Computed values

Crystal & Symmetry & Functional & Remark & ΔE_mix vs. P-6m2 Co3Ni and P-6m2 Co3Pd [meV per atom] \\
\hline
Co6NiPd & Pmm2, no. 25 & optPBE-vdW & doubtful: it includes the strain energy of another functional's geometry & 0.491 \\
Co12Ni3Pd & P-6m2, no. 187 & optPBE-vdW & doubtful: it includes the strain energy of another functional's geometry & 0.159 \\